DFT results

non-crystalline In-Zn oxide of metal composition In:Zn = 2:1, Zn atom (neighbours O at 1.91, 1.91 and 1.93 Å; H at 1.66 Å; nearest metal In at 2.87 Å; 1.66 Å from the defect) at interstitial H (charge -1; as H on metal; nearest metals Zn at 1.7 Å, In at 2.0 Å, Zn at 2.7 Å, In at 2.8 Å and In at 3.2 Å) by r2SCAN ΔSCF (remark: not checked against measurements; a learned potential made the glass; usually not the lowest form at this charge; without the cell's charged background, about 0.2 eV higher per unit of positive charge) => ΔE$_B$(Zn 2p) with respect to the pristine-film Zn average -0.29 eV
amorphous HfO2 on amorphous InGaZnO4, Zn atom (bonded to 5 O at 1.96 to 2.27 Å; 2.7 Å from the defect's centre; 0.3 Å into the amorphous InGaZnO4 from the interface) at an O vacancy with added H (charge +3; 0.2 Å into the amorphous InGaZnO4 from the interface) in a stack by r2SCAN ΔSCF on HSE06 geometries (remark: atoms' shifts narrowly missed their lab check; one small model of the interface; includes a wider rearrangement of the stack; atoms move off their sites; the passivant doesn't stay bonded at the defect) => Zn 2p chemical shift relative to the same atom in the absence of the defect 0.18 eV
InGaZnO4 (P2/m), Li on Zn's site, Ga and Zn ordered in rows, charge -1, atom: Zn with 5 O at 1.96 to 2.25 Å, 3.2 Å from the defect by r2SCAN ΔSCF (remark: such values missed their lab check, which had only other elements) => Zn 2p core-level shift (CLS) referenced to the ideal bulk crystal -0.45 eV, Zn 2p BE shift due to initial-state effects, relative to the perfect lattice -0.46 eV, ΔE$_B$(Zn 2p) due to final-state effects (vs. the pristine host) 0.01 eV
non-crystalline Ga-Zn oxide of metal composition Ga:Zn = 2:1, Zn atom (neighbours O at 1.89, 1.91, 2.05 and 2.05 Å; nearest metal Ga at 2.80 Å; 3.63 Å from the defect) at an O vacancy (charge +2; the missing O was bonded to 2 Ga and 2 Zn; nearest metals Ga at 1.8 Å, Zn at 2.3 Å, Zn at 2.6 Å, Ga at 2.6 Å and Zn at 3.0 Å) by HSE06 ΔSCF on r2SCAN geometries (remark: not checked against measurements; a learned potential made the glass; includes a lasting rearrangement of the glass; without the cell's charged background, about 0.2 eV higher per unit of positive charge) => ΔE$_B$(Zn 2p) with respect to the pristine-film Zn average 0.65 eV
amorphous In-Zn oxide (In:Zn = 1:5), metal with a share of the trapped electrons at an O vacancy (charge 0) by r2SCAN ΔSCF (remark: not checked against measurements; a learned potential made the glass; some sites may ionize in a larger cell) => Zn 2p core-level binding energy shift relative to the Zn average in the defect-free film (maximum over 9 sites where the atom is Zn) 0.73 eV, 1-standard-deviation spread of the Zn 2p XPS chemical shift over the 9 sites at which that atom is zinc 0.37 eV
ZnO, pair made of H at an interstitial site and H at an interstitial site, charge 0, atom: Zn with 4 O at 1.94 to 2.02 Å, 2.0 Å from the defect by PBEsol ΔSCF on r2SCAN geometries (remark: such values missed their lab check, which had only other elements) => Zn 2p core-level shift (CLS) referenced to the ideal bulk crystal 0.14 eV
amorphous InGaZnO$_4$ with an amorphous SiO$_2$ overlayer, Zn atom (bonded to 4 O at 1.95 to 2.09 Å; 6.3 Å into the amorphous InGaZnO4 from the interface) in a stack by r2SCAN ΔSCF on HSE06 geometries (remark: atoms' shifts narrowly missed their lab check; one small model of the interface) => ΔBE(Zn 2p) vs. the amorphous InGaZnO$_4$ interior mean 0.20 eV
a-InGaZnO (In:Ga:Zn = 1:1:4), metal with a share of the trapped electrons at an O vacancy holding one H (charge -1; with two electrons trapped on metals) by r2SCAN ΔSCF (remark: not checked against measurements; a learned potential made the glass; without the cell's charged background, about 0.2 eV higher per unit of positive charge; most sites may ionize in a larger cell; some sites include a lasting rearrangement of the glass; most sites are probably less stable than at charge +1) => Zn 2p BE shift vs. the defect-free film's Zn mean (average of the 3 sites with 2 O as bonded neighbors) 0.15 eV, Zn 2p BE shift vs. the defect-free film's Zn mean (average of the 6 sites with 3 O as bonded neighbors) -0.03 eV
a-InGaZnO (In:Ga:Zn = 4:2:3), Zn atom (neighbours O at 1.89, 1.97, 2.04 and 2.11 Å; nearest metal Ga at 2.84 Å), quenched structure 5, no defects by LAK ΔSCF on r2SCAN geometries (remark: not checked against measurements; a learned potential made the glass) => ΔE$_B$(Zn 2p) with respect to the pristine-film Zn average 0.72 eV
a-InGaZnO (In:Ga:Zn = 3:1:2), nearest metal to an H on metal at an O vacancy holding one H (charge +1) by LAK ΔSCF on r2SCAN geometries (remark: not checked against measurements; a learned potential made the glass; without the cell's charged background, about 0.2 eV higher per unit of positive charge; some sites include a lasting rearrangement of the glass) => mean Zn 2p core-level binding-energy shift over 8 Zn sites (relative to the Zn mean in the defect-free film) 0.29 eV, lowest Zn 2p binding energy shift among 8 Zn sites with respect to the Zn average in the defect-free film 0.01 eV, Zn 2p core-level binding energy shift relative to the Zn average in the defect-free film (maximum over 8 sites where the atom is Zn) 0.58 eV
a-InGaZnO (In:Ga:Zn = 1:2:1), Zn atom (neighbours O at 1.93, 1.99, 2.05 and 2.08 Å; nearest metal Ga at 2.88 Å; 2.45 Å from the defect) at interstitial H (charge +1; as a hydroxyl; nearest metals Ga at 2.4 Å, Ga at 2.4 Å, Zn at 2.4 Å, Ga at 2.7 Å and Zn at 2.8 Å) by r2SCAN ΔSCF (remark: not checked against measurements; a learned potential made the glass; without the cell's charged background, about 0.2 eV higher per unit of positive charge) => ΔE$_B$(Zn 2p) with respect to the pristine-film Zn average 0.25 eV
amorphous InGa$_3$Zn$_2$O$_8$ with an amorphous HfO$_2$ overlayer, Zn atom (bonded to 2 O at 1.91 to 1.98 Å and 1 In at 2.76 Å; 1.6 Å from the defect's centre; 3.3 Å into the amorphous InGa3Zn2O8 from the interface) at an O vacancy (charge 0; 2.5 Å into the amorphous InGa3Zn2O8 from the interface) in a stack by PBEsol ΔSCF on HSE06 geometries (remark: atoms' shifts narrowly missed their lab check; one small model of the interface) => Zn 2p chemical shift relative to the same atom in the absence of the defect 0.21 eV, Zn 2p core-level shift in the initial-state approximation, with respect to the same atom in the absence of the defect 0.81 eV, screening part of the defect-induced Zn 2p core-level shift (same atom, with vs. without the defect) -0.60 eV
non-crystalline In-Zn oxide of metal composition In:Zn = 1:2, nearest metal to an H on metal at an O vacancy holding two H (charge 0) by HSE06 ΔSCF on r2SCAN geometries (remark: not checked against measurements; a learned potential made the glass) => mean Zn 2p core-level binding-energy shift over 4 Zn sites (relative to the Zn mean in the defect-free film) 0.03 eV, lowest Zn 2p binding energy shift among 4 Zn sites with respect to the Zn average in the defect-free film -0.29 eV, Zn 2p core-level binding energy shift relative to the Zn average in the defect-free film (maximum over 4 sites where the atom is Zn) 0.31 eV, 1-standard-deviation spread of the Zn 2p XPS chemical shift over the 4 sites at which that atom is zinc 0.25 eV
a-InGaZnO (In:Ga:Zn = 5:1:6), Zn atom (neighbours O at 1.93, 1.96, 1.97 and 2.01 Å; nearest metal Zn at 2.73 Å), quenched structure 1, no defects by r2SCAN ΔSCF (remark: not checked against measurements; a learned potential made the glass) => ΔE$_B$(Zn 2p) with respect to the pristine-film Zn average -0.16 eV
amorphous In-Ga-Zn oxide (In:Ga:Zn = 2:1:2), Zn atom (with a share of the trapped electrons; neighbours O at 2.02, 2.07 and 2.08 Å; nearest metal Zn at 2.51 Å; 1.6 Å from the defect) at an O vacancy (charge 0; the missing O was bonded to 2 In and 2 Zn; nearest metals Zn at 1.6 Å, Zn at 1.7 Å, In at 1.9 Å, In at 2.6 Å and Ga at 3.4 Å) by HSE06 ΔSCF on r2SCAN geometries (remark: not checked against measurements; a learned potential made the glass) => ΔE$_B$(Zn 2p) with respect to the pristine-film Zn average 0.21 eV
non-crystalline In-Zn oxide of metal composition In:Zn = 1:3, Zn atom (with a share of the trapped electrons; neighbours O at 1.98, 1.99 and 2.06 Å; nearest metal Zn at 2.51 Å; 1.91 Å from the defect) at an O vacancy (charge 0; the missing O was bonded to 4 Zn; nearest metals Zn at 1.5 Å, Zn at 1.9 Å, Zn at 2.2 Å, Zn at 2.3 Å and Zn at 3.3 Å) by HSE06 ΔSCF on r2SCAN geometries (remark: not checked against measurements; a learned potential made the glass; includes a lasting rearrangement of the glass) => ΔE$_B$(Zn 2p) with respect to the pristine-film Zn average -0.15 eV